DFT results

1. otherwise hydrogen-terminated Si(110) surface, reaction SiH2Cl2(g) → SiH2Cl* + Cl* (dissociative adsorption) at two bonded surface atoms (bare Ge and bare Ge), surface cell area 1.25 nm²: transition-state theory on HSE06-D3(BJ)//r2SCAN+rVV10 with a CCSD(T) cluster correction (remark: r2SCAN+rVV10 missed its lab check on barriers) log10 of the surface reaction rate constant in s⁻¹, starting from the adsorbed state, at 800 °C 9.5, log10 of the surface reaction rate constant in s⁻¹, starting from the adsorbed state, at 1000 °C 9.8
2. otherwise H-covered Si(001)-2×1, reaction GeH3* + H* → GeH2* + H2(g) (elimination from an adsorbed fragment; the group's H leaves with the other site's H, and its Ge atom bonds to that site) at the two atoms of one dimer (Si-GeH3 and Si-H), 2.36 nm² cell: transition-state theory on RPBE//r2SCAN+rVV10 (remark: not checked against measurements; a lower path may exist; the saddle may be that of another motion) decadic logarithm of the kinetic constant for passing over the barrier, k in s⁻¹, at 400 °C -3.0, decadic logarithm of the kinetic constant for passing over the barrier, k in s⁻¹, at 600 °C 1.2, decadic logarithm of the kinetic constant for passing over the barrier, k in s⁻¹, at 800 °C 3.8, decadic logarithm of the kinetic constant for passing over the barrier, k in s⁻¹, at 1000 °C 5.6
3. otherwise H-covered Si(001)-2×1, with one P atom just under the site, reaction Cl* + H* → HCl(g) (recombinative desorption) at neighbouring atoms of two dimers in one row (Si-Cl and Si-H), 2.36 nm² cell: transition-state theory on RPBE//r2SCAN+rVV10 (remark: r2SCAN+rVV10 missed its lab check on barriers; the products lie above the transition state) decadic logarithm of the kinetic constant for passing over the barrier, k in s⁻¹, at 400 °C 1.1, decadic logarithm of the kinetic constant for passing over the barrier, k in s⁻¹, at 600 °C 3.9, decadic logarithm of the kinetic constant for passing over the barrier, k in s⁻¹, at 800 °C 5.7, decadic logarithm of the kinetic constant for passing over the barrier, k in s⁻¹, at 1000 °C 6.9
4. biaxially strained (+1.5%) clean Si(001)-(2×1), reaction Al (adatom) + Si (top layer) → Al (top layer) + Si (adatom) (an adatom's exchange into the top layer), surface cell area 2.44 nm²: transition-state theory on r2SCAN+rVV10 (remark: not checked against measurements; a bare dimer is flat rather than buckled in some state; a higher saddle may lie on the way; its electronic state is in doubt; on this stretched face a flat dimer may be lower) decadic logarithm of the kinetic constant for passing over the barrier, k in s⁻¹, at 400 °C 4.3, decadic logarithm of the kinetic constant for passing over the barrier, k in s⁻¹, at 600 °C 6.3, decadic logarithm of the kinetic constant for passing over the barrier, k in s⁻¹, at 800 °C 7.5, decadic logarithm of the kinetic constant for passing over the barrier, k in s⁻¹, at 1000 °C 8.4
5. amorphous InGaZnO4 with a surface OH concentration of 6.9 per nm², reaction O-H* + O-SiH3* → (O)2SiH2* + H2 (later ligand exchange; following O-H* + SiH3(NiPr2) → O-SiH3* + HNiPr2; the grafted Si is bonded to one O of the surface), surface cell area 1.16 nm²: transition-state theory on ωB97M-V//r2SCAN+rVV10 (remark: r2SCAN+rVV10 missed its lab check on barriers; a higher saddle may lie on the way; may be largely strain; one patch of a glass that a learned potential made) decadic logarithm of the kinetic constant for passing over the barrier, k in s⁻¹, at 100 °C -5.1, decadic logarithm of the kinetic constant for passing over the barrier, k in s⁻¹, at 200 °C -1.7, decadic logarithm of the kinetic constant for passing over the barrier, k in s⁻¹, at 300 °C 0.5, decadic logarithm of the kinetic constant for passing over the barrier, k in s⁻¹, at 400 °C 2.1
6. Si(001) 2×1 surface, H-terminated away from the reaction site, with one Sn atom in the nearest top-layer site of the same kind not bonded to the reaction site, reaction SiHCl3(g) → SiHCl2* + Cl* (dissociative adsorption) at the two atoms of one dimer (bare Si and bare Si), surface cell area 2.36 nm²: transition-state theory on rev-vdW-DF2//r2SCAN+rVV10 (remark: r2SCAN+rVV10 missed its lab check on barriers) log10 of the surface reaction rate constant in s⁻¹, starting from the adsorbed state, at 800 °C 10.9, log10 of the surface reaction rate constant in s⁻¹, starting from the adsorbed state, at 1000 °C 11.1
7. amorphous SiO2 with a surface OH concentration of 4.1 per nm², reaction O-H* + Si(nPr)Cl3 → O-SiCl3* + C3H8 (first ligand exchange), surface cell area 1.45 nm²: transition-state theory on HSE06-D3(BJ)//r2SCAN+rVV10 (remark: r2SCAN+rVV10 missed its lab check on barriers; one patch of a glass that a learned potential made) log10 of the surface reaction rate constant in s⁻¹, starting from the adsorbed state, at 300 °C -5.9, log10 of the surface reaction rate constant in s⁻¹, starting from the adsorbed state, at 400 °C -3.2
8. Re(0001) with 3.8 O per nm² on its terrace, etch step *ReO + *O → ReO2(g) (the Re is an adatom, and takes O from the terrace), 1.05 nm² cell: transition-state theory on r2SCAN+rVV10 (remark: not checked against measurements; the products lie above the transition state) decimal logarithm of the rate constant for surmounting the barrier (s⁻¹) at T = 25 °C 0.9, decimal logarithm of the rate constant for surmounting the barrier (s⁻¹) at T = 250 °C 5.8, decimal logarithm of the rate constant for surmounting the barrier (s⁻¹) at T = 600 °C 8.4
9. clean amorphous HfO2 surface, ligand transfer O* + COF2 → O-COF* + F*, which hands F to a top Hf atom (originally bonded to 5 O), surface unit cell of 1.19 nm²: transition-state theory on HSE06-D3(BJ)//r2SCAN+rVV10 (remark: not checked against measurements; one patch of a glass that a learned potential made) log10 of the surface reaction rate constant in s⁻¹ at 150 °C, from the adsorbed state 11.2, log10 of the surface reaction rate constant in s⁻¹ at 250 °C, from the adsorbed state 11.4, log10 of the surface reaction rate constant in s⁻¹ at 350 °C, from the adsorbed state 11.5
10. CuCl(110), ligand transfer Cl* + H(Me2amd) → Me2amd* + HCl (Me2amd = N,N'-dimethylacetamidinate), which hands Me2amd to a top Cu atom (originally bonded to 3 Cl), 1.60 nm² cell: transition-state theory on rev-vdW-DF2//r2SCAN+rVV10 (remark: r2SCAN+rVV10 missed its lab check on barriers; a higher saddle may lie on the way; the products lie above the transition state; the whole slab distorted, so it may not be the real surface) log10 of the surface reaction rate constant in s⁻¹ at 150 °C, from the adsorbed state -2.7, log10 of the surface reaction rate constant in s⁻¹ at 250 °C, from the adsorbed state 0.1, log10 of the surface reaction rate constant in s⁻¹ at 350 °C, from the adsorbed state 2.0
11. β-Si3N4(0001) with a mixed termination of 6.0 OH nm⁻² and 6.0 NH nm⁻², etch step (*N)SiF3 + HF(g) + NH3(g) → *NH + NH3(g) + SiF4(g) (HF breaking the last Si-N back bond, with NH3 as the proton's relay; once the site has reacted with 2 HF), 1.50 nm² supercell: transition-state theory on rev-vdW-DF2//r2SCAN+rVV10 (remark: r2SCAN+rVV10 missed its lab check on barriers; a lower adsorbed state, with the proton already passed, may exist; a proton is already shared or passed in the adsorbed state; the surface is metastable, as it has a lower form) log10 k (k in s⁻¹, reaction from the adsorbed state, 25 °C) -7.5, log10 k (k in s⁻¹, reaction from the adsorbed state, 250 °C) 1.0, log10 k (k in s⁻¹, reaction from the adsorbed state, 600 °C) 5.6
12. hydroxylated α-Al2O3(0001), with 15.3 bridging OH per nm², reaction OH* + aniline → NHPh* + H2O (surface group's replacement), 1.37 nm² cell: transition-state theory on HSE06-D3(BJ)//r2SCAN+rVV10 (remark: not checked against measurements; a higher saddle may lie on the way; a lower path may exist; the product isn't quite the equation's; the products lie above the transition state) log10 of the surface reaction rate constant in s⁻¹, starting from the adsorbed state, at 100 °C -25.4, log10 of the surface reaction rate constant in s⁻¹, starting from the adsorbed state, at 200 °C -17.2, log10 of the surface reaction rate constant in s⁻¹, starting from the adsorbed state, at 300 °C -11.9, log10 of the surface reaction rate constant in s⁻¹, starting from the adsorbed state, at 400 °C -8.1
13. Pt(111), with a quarter layer of O in fcc hollows (2×2), reaction Ru(dmbd)(CO)3 → C9H9O3Ru* + H* (dissociative adsorption; dmbd = 2,3-dimethylbutadiene), surface cell area 1.07 nm²: transition-state theory on r2SCAN+rVV10 (remark: this method missed its lab check on barriers; a higher saddle may lie on the way; its electronic state is in doubt) log10 of the surface reaction rate constant in s⁻¹, starting from the adsorbed state, at 100 °C -3.4, log10 of the surface reaction rate constant in s⁻¹, starting from the adsorbed state, at 200 °C 0.1, log10 of the surface reaction rate constant in s⁻¹, starting from the adsorbed state, at 300 °C 2.4, log10 of the surface reaction rate constant in s⁻¹, starting from the adsorbed state, at 400 °C 4.1
14. Nb(110) with 0.8 F per nm² on its terrace, etch step *NbOF + *F → NbOF2(g) (the Nb is an adatom, and takes F from the terrace), 1.23 nm² cell: transition-state theory on r2SCAN+rVV10 (remark: not checked against measurements; a higher saddle may lie on the way; the products lie above the transition state) decimal logarithm of the rate constant for surmounting the barrier (s⁻¹) at T = 25 °C 1.7, decimal logarithm of the rate constant for surmounting the barrier (s⁻¹) at T = 250 °C 6.5, decimal logarithm of the rate constant for surmounting the barrier (s⁻¹) at T = 600 °C 9.1
15. Si(001) 2×1 surface, H-terminated away from the reaction site, with one C atom in the nearest top-layer site of the same kind not bonded to the reaction site, reaction Ge2H6(g) → GeH3* + GeH3* (dissociative adsorption) at the two atoms of one dimer (bare Si and bare Si), surface cell area 2.36 nm²: transition-state theory on HSE06-D3(BJ)//r2SCAN+rVV10 with a ωB97M-V cluster correction (remark: r2SCAN+rVV10 missed its lab check on barriers; a lower path may exist) log10 of the surface reaction rate constant in s⁻¹, starting from the adsorbed state, at 800 °C 9.3, log10 of the surface reaction rate constant in s⁻¹, starting from the adsorbed state, at 1000 °C 9.9
16. H/Ge(001)-(2×1), H-covered everywhere but the reaction site, reaction SiH2Cl* → SiH* + HCl(g) (elimination from an adsorbed fragment; the group's Cl leaves with one of its own H atoms) at the two atoms of one dimer (Ge-SiH2Cl and Ge-H), surface cell area 2.56 nm²: transition-state theory on HSE06-D3(BJ)//r2SCAN+rVV10 (remark: not checked against measurements) log10 of the rate constant in s⁻¹ from the start of the path at 300 °C -11.4, log10 of the rate constant in s⁻¹ from the start of the path at 400 °C -7.7, log10 of the rate constant in s⁻¹ from the start of the path at 500 °C -4.9
17. Ru(0001) bearing 1.0 terrace Cl per nm², etch step *RuCl + *Cl → RuCl2(g) (the Ru is an adatom, and takes Cl from the terrace), surface unit cell of 1.01 nm²: transition-state theory on RPBE//r2SCAN+rVV10 (remark: not checked against measurements; a higher saddle may lie on the way; the products lie above the transition state) decimal logarithm of the rate constant for surmounting the barrier (s⁻¹) at T = 25 °C -0.7, decimal logarithm of the rate constant for surmounting the barrier (s⁻¹) at T = 250 °C 5.0, decimal logarithm of the rate constant for surmounting the barrier (s⁻¹) at T = 600 °C 8.0
18. bare monoclinic ZrO2(-111), ligand transfer O* + SOCl2 → O-SOCl* + Cl*, which hands Cl to a top Zr atom (originally bonded to 6 O), 1.33 nm² cell: transition-state theory on rev-vdW-DF2//r2SCAN+rVV10 (remark: not checked against measurements; the ligand ends on another atom) log10 of the surface reaction rate constant in s⁻¹ at 150 °C, from the adsorbed state 11.6, log10 of the surface reaction rate constant in s⁻¹ at 250 °C, from the adsorbed state 11.8, log10 of the surface reaction rate constant in s⁻¹ at 350 °C, from the adsorbed state 11.9
19. clean Si0.75Ge0.25(001)-(2×1) surface, pseudomorphically strained to Si (−1.0% strain), reaction AsH3(g) → AsH2* + H* (dissociative adsorption) at the two atoms of one dimer (bare Si and bare Si), surface cell area 2.36 nm²: transition-state theory on rev-vdW-DF2//r2SCAN+rVV10 (remark: r2SCAN+rVV10 missed its lab check on barriers; one random arrangement of the alloy) log10 of the surface reaction rate constant in s⁻¹, starting from the adsorbed state, at 800 °C 10.0, log10 of the surface reaction rate constant in s⁻¹, starting from the adsorbed state, at 1000 °C 10.4
20. unpassivated Rh(111) surface, reaction AlCl3 → AlCl2* + Cl* (dissociative adsorption), surface cell area 0.99 nm²: transition-state theory on RPBE//r2SCAN+rVV10 (remark: r2SCAN+rVV10 missed its lab check on barriers; its electronic state is in doubt; r2SCAN+rVV10's magnetism here may be an artefact) log10 of the surface reaction rate constant in s⁻¹, starting from the adsorbed state, at 100 °C 10.4, log10 of the surface reaction rate constant in s⁻¹, starting from the adsorbed state, at 200 °C 10.8, log10 of the surface reaction rate constant in s⁻¹, starting from the adsorbed state, at 300 °C 11.1, log10 of the surface reaction rate constant in s⁻¹, starting from the adsorbed state, at 400 °C 11.3
21. H-covered Si(001)-2×1, with one As atom in the nearest like top site that isn't bonded to the site, reaction H* + H* → H2(g) (recombinative desorption) at neighbouring atoms of two dimers in one row (Si-H and Si-H), no H bonded to As, surface unit cell of 2.36 nm²: transition-state theory on RPBE//r2SCAN+rVV10 (remark: r2SCAN+rVV10 missed its lab check on barriers) decadic logarithm of the kinetic constant for passing over the barrier, k in s⁻¹, at 400 °C -1.6, decadic logarithm of the kinetic constant for passing over the barrier, k in s⁻¹, at 600 °C 2.0, decadic logarithm of the kinetic constant for passing over the barrier, k in s⁻¹, at 800 °C 4.3, decadic logarithm of the kinetic constant for passing over the barrier, k in s⁻¹, at 1000 °C 5.8
22. biaxially strained (−1.5%) clean Si(001)-(2×1), reaction Ga (second layer) + Si (top layer) → Ga (top layer) + Si (second layer) (direct exchange between the top two layers; the two bonded atoms swap places directly, with no adatom or vacancy to help), surface cell area 2.29 nm²: transition-state theory on r2SCAN+rVV10 (remark: not checked against measurements) log10 of the rate constant in s⁻¹ from an intermediate at 400 °C 4.8, log10 of the rate constant in s⁻¹ from an intermediate at 600 °C 6.7, log10 of the rate constant in s⁻¹ from an intermediate at 800 °C 8.0, log10 of the rate constant in s⁻¹ from an intermediate at 1000 °C 8.8
23. InP(100)-(2×2), ending in P dimers with one H each, etch step *In + *PH + HCl(g) + H2O(g) → *In-Cl + *PH-H + H2O(g) (HCl splitting its H-Cl bond over In and PH, with H2O as the proton's relay), 1.39 nm² cell: transition-state theory on r2SCAN+rVV10 (remark: not checked against measurements; a lower path may exist) log10 of the surface reaction rate constant in s⁻¹ at 25 °C, from the adsorbed state 0.2, log10 of the surface reaction rate constant in s⁻¹ at 250 °C, from the adsorbed state 5.3, log10 of the surface reaction rate constant in s⁻¹ at 600 °C, from the adsorbed state 8.0